First-principles data

the gas-phase reaction Ga(OtBu)3 → Ga(OtBu)2 + OtBu was studied in a collision-limit estimate on r2SCAN-D4//PBE0-D3(BJ) (remark: not checked against measurements), where its log10 of an upper bound on the high-pressure rate constant in s⁻¹ (200 °C) equals -18.1, its log10 of an upper bound on the high-pressure rate constant in s⁻¹ (300 °C) equals -11.3 and its log10 of an upper bound on the high-pressure rate constant in s⁻¹ (400 °C) equals -6.5. dissociation of adsorbed NH2 into NH* and H* on Si-terminated NiSi2(111) was studied in r2SCAN+rVV10//rev-vdW-DF2 (remark: the same calculation in rev-vdW-DF2 missed its lab check), where its activation barrier from the adsorbed reactant equals 1.76 eV. Within B2GP-PLYP-D3(BJ)//ωB97X-D3(BJ), the gas-phase ion-pair formation e⁻ + HfCp(OMe) → Hf(OMe)⁺ + Cp⁻ + e⁻ (remark: not checked against measurements) is found to have a thermochemical threshold energy at 0 K of 8.59 eV. Within RPBE + harmonic transition-state theory on rescaled r2SCAN geometries and vibrations, nitrogen interstitial migration in NiSi (Pnma) (slowest direction, parallel to [010]) (remark: not checked against measurements; one hop wasn't confirmed by a DFT saddle, so a barrier may be higher; reaching this path from the most stable site may cost more) is found to have a log10 of the diffusivity in m²/s (100 °C) of -18.1, a log10 of the diffusivity in m²/s (400 °C) of -12.8, a log10 of the diffusivity in m²/s (800 °C) of -10.3, an activation energy of diffusion (Arrhenius slope at 400 °C) of 0.89 eV and a log10 of the diffusion prefactor D0 in m²/s (400 °C) of -6.2. Within DD-r2SCAN, a vacancy–fluorine defect pair (V_Ga–F_i) in GaN (lowest-energy structure taken separately for each charge) (remark: not checked against measurements) is found to have a relaxation volume (charge -2, Fermi level at the valence band top) of 8.2 Å³, a relaxation volume (charge -2, Fermi level at the conduction band bottom) of -3.8 Å³, a slope of the formation energy with tensile biaxial strain in the (001) plane (charge -2, Fermi level at the valence band top) of -139 meV/%, a slope of the formation energy with tensile strain under uniaxial stress along [100] (charge -2, Fermi level at the valence band top, minimum over orientations) of -59 meV/% and a slope of the formation energy with tensile strain under uniaxial stress along [100] (charge -2, Fermi level at the valence band top, maximum over orientations) of -23 meV/%. Within ωB97X-D3(BJ), the product complex of the gas-phase reaction Al(CH3CH(CH3)O)(CH3)2 + SiH(NH2)3 → AlH(CH3CH(CH3)O)(CH3) + Si(CH3)(NH2)3 (singlet; second reactant: a molecular model of a hydride on nitride; surface modeled: silicon nitride) is found to have an entropy at 298 K and 1 bar relative to the separated reactants of -208.6 J/(mol K), a Al-N distance (additional bond between the two reactants) of 2.02 Å, a Al-N Mayer bond order (additional bond between the two reactants) of 0.56 and a total Hirshfeld charge on the first reactant's atoms of -0.14 e. The reaction [C6H4N3]* + MoO2Cl2 → Cl* + [C6H4N3]MoO2Cl at a full inhibitor layer of benzotriazole (bound by benzotriazole + NH2* → C6H4N3* + NH3; 3.4 per nm²), less one molecule per cell, on a-Si3N4 slab terminated by NH2 (4.3 nm⁻²) and NH (4.3 nm⁻²) (surface cell area 1.16 nm²) was studied in rev-vdW-DF2//r2SCAN+rVV10 (remark: not checked against measurements; its edge-sharing tetrahedra may be unusually reactive; one patch of a glass that a learned potential made; the slab has a lower form), where its reaction energy (from the separated reactants to the adsorbed products) equals -0.15 eV and its reaction energy (from the separated reactants to the separated products) equals 0.50 eV. Within RPBE//rev-vdW-DF2, the elementary step *Zn(C2H5)2F + *RuF4 → *Ru(C2H5)F4 + *Zn(C2H5)F on the Ru(0001) surface (remark: this method puts whole depositions too far uphill) is found to have a reaction energy (each species adsorbed separately) of -0.91 eV. Within r2SCAN+rVV10, polar orthorhombic (Pca21) Hf0.5Zr0.5O2 with Ba on 3.12% of the cation sites and compensating vacancies on 1.56% of the O sites ((001) film at +1% biaxial strain, one quasi-random Zr16Hf15BaO63 cell, single domain, axis 1 the long one and 3 along the polarization as counted from fluorite) (remark: not checked against measurements) is found to have a piezoelectric constant d33,f of a clamped film (along its normal) of -5.14 pm/V. Within HSE06+D3(BJ)//r2SCAN+rVV10, a 2-atom Ru cluster on the bare InP(110) surface (most stable isomer identified, with any surface reaction) (remark: the same calculation in r2SCAN+rVV10 missed its lab check; may include a change of the surface itself; an atom lies within the surface; it reacts with the surface, and a lower structure may well be missing) is found to have a binding energy per atom against free atoms (positive if bound) of 4.56 eV. Within r²SCAN, an extra Co atom in amorphous InGaZnO4 (charge +2, Fermi level at mid-gap, mean over cells' lowest sites) (remark: not checked against measurements; a learned potential made the glass) is found to have a solution energy (against bulk Co) of -1.66 eV and a solution energy (against a free Co atom) of -6.29 eV. Within rev-vdW-DF2, C2 adsorbed on Si-terminated Mo5Si3(110) is found to have a shortest bond from adsorbate C to surface Si of 1.88 Å, a shortest bond from adsorbate C to surface Mo of 2.12 Å and a C-C bond length within the adsorbate of 1.34 Å. Within HSE06 on r2SCAN+rVV10 geometries, rock salt GaN with Ca on 8.33% of the cation sites and Si on 8.33% of the cation sites (stress-free, one quasi-random Ga40Ca4Si4N48 cell) (remark: not checked against measurements) is found to have a highest filled level relative to the wurtzite phase's (aligned at the anions) of 0.02 eV and a lowest empty level relative to the wurtzite phase's (aligned at the anions) of -0.30 eV. Tetrakis(dimethylamido)hafnium adsorbed on a full inhibitor layer of ethanol (bound by EtOH → C2H5O* + ½ H2; 5.4 per nm²), less one molecule per cell, on Co (0001), bare (surface cell area 1.47 nm²) was studied in transition-state theory on optB88-vdW//r2SCAN+rVV10 (remark: not checked against measurements; the reference layer relaxed to a lower form; with estimated vibrations), where its log10 of the rate constant of molecular desorption in s⁻¹ (150 °C) equals 10.5 and its log10 of the rate constant of molecular desorption in s⁻¹ (250 °C) equals 12.2. the dissociation of SiCl3* into SiCl2* and Cl* on Si-terminated hexagonal MoSi2(10-11) was studied in harmonic transition-state theory on r2SCAN+rVV10//rev-vdW-DF2 (remark: the same calculation in rev-vdW-DF2 missed its lab check on barriers; the saddle is mainly another motion than the bond's breaking), where its log10 of the forward rate constant in s⁻¹ (200 °C) equals 9.0, its log10 of the forward rate constant in s⁻¹ (300 °C) equals 9.6, its log10 of the forward rate constant in s⁻¹ (400 °C) equals 10.0 and its log10 of the backward rate constant in s⁻¹ (300 °C, per site at unit coverages) equals 1.4. Within DD-r2SCAN, a nickel-on-silicon substitution (Ni_Si) in 4H-SiC (at the h site of Si, total magnetic moment 2 μ_B for q = 0 and 3 μ_B for q = -1) (remark: such values missed their lab check) is found to have a relaxation energy (charge 0, from the geometry of charge -1) of 0.26 eV, a Huang Rhys factor (charge 0, from the geometry of charge -1) of 3.7, an effective phonon energy (charge 0, along the 0/-1 configuration coordinate) of 59 meV, a relaxation energy (charge -1, from the geometry of charge 0) of 0.28 eV, a Huang Rhys factor (charge -1, from the geometry of charge 0) of 3.7 and an effective phonon energy (charge -1, along the 0/-1 configuration coordinate) of 63 meV. One CO2 molecule in non-crystalline SiO2 with 1 mol of OH per 6 mol of Si (simulation cell Si36O75H6) (solute at rest in its lowest-energy site in one amorphous cell, centred 2.85 Å from the nearest atom of the solute-free host, minimum solute–host separation r(O–H) = 1.96 Å) was studied in r2SCAN+rVV10 (remark: the glass is a bond-switching model), where its harmonic wavenumber of the guest with the glass held still (7th highest mode) equals 100 cm-1, its harmonic wavenumber of the guest with the glass held still (8th highest mode) equals 100 cm-1 and its harmonic wavenumber of the guest with the glass held still (9th highest mode) equals 70 cm-1. gaseous MoH2Cp2 (10 Pa partial pressure, N2 buffer gas at 100 Pa) was studied in unimolecular rate theory on ωB97M(2)//PBE0-D3(BJ) (remark: the same calculation in ωB97M-V missed its lab check on main-group rates; the fastest channel needs a change of spin, so may be far slower), where its log10 of an upper bound on the total one-step unimolecular decomposition rate in s⁻¹ (100 °C) equals -9.2, its log10 of an upper bound on the total one-step unimolecular decomposition rate in s⁻¹ (200 °C) equals -4.0, its log10 of an upper bound on the total one-step unimolecular decomposition rate in s⁻¹ (300 °C) equals -0.6, its log10 of an upper bound on the total one-step unimolecular decomposition rate in s⁻¹ (400 °C) equals 1.8 and its temperature at which an upper bound on the total one-step unimolecular decomposition rate reaches 0.01 s⁻¹ equals 255 °C. Within DD-RSH-CAM + a hydrogenic model with r2SCAN's band mass, Te on As's site in zinc-blende InAs (F-43m) (remark: spin-orbit coupling matters here, and is left out; this method missed its lab check) is found to have a transition level above valence band (+1/0) of 0.53 eV and a transition level below conduction band (+1/0) of 0.00 eV. Within HISS, V_O near the a-Al2O3/a-InGaZn4O7 interface (site with 1 Al, 1 In and 1 Zn neighbors in amorphous InGaZn4O7, 0.2 Å away from interface 2) (remark: one site in one model; the glass itself may hold the carrier; a lower structure may be missing; the same calculation in HSE06 missed its lab check) is found to have a transition level above valence band of amorphous InGaZn4O7 (+2/0) of 2.88 eV. an extra N atom at an interstitial site in a stack of amorphous Al2O3 between TiN(001) electrodes (1.7 Å from the outermost electrode layer at interface 1, areal density 8.6×10¹³ cm⁻²) was studied in PBEsol (remark: one site in one model; includes a wider rearrangement of the stack; not checked against measurements), where its formation energy at the electrode's Fermi level (against N2 molecules) equals 1.22 eV. The reaction Hf(acnac)2* + Hacnac(g) → Hf(acnac)3* + H* (on O) (acnac = 4-iminopent-2-en-2-olate) at a top Hf atom (originally bonded to 6 O) on bare monoclinic HfO2(-111) (1.31 nm² cell) was studied in RPBE//r2SCAN+rVV10 (remark: not checked against measurements; a state may be metastable; crowded by its periodic images; the last uptake includes an O atom's return to its site), where its reaction energy of the ligand's uptake equals 1.16 eV. Within RPBE//r2SCAN+rVV10, the etch step (*O)3Si(CH3) + HCl(g) → (*O)2SiCl(CH3) + *OH (HCl breaking the Si-O back bond) on α-cristobalite SiO2(101) surface with 4.9 single silanols/nm² (cell area 1.63 nm²) (remark: not checked against measurements) is found to have an adsorption energy before reaction (negative if bound) of -0.10 eV, a reaction energy (from the separated reactants to the product) of 0.60 eV and a reaction energy (from the separated reactants to the product, at the best site found) of 0.57 eV. Within ωB97M-V without VV10//ωB97X-D3(BJ), gaseous TiCl2(OH)2 (name: dichlorodihydroxotitanium) is found to have a dipole moment of 3.22 D.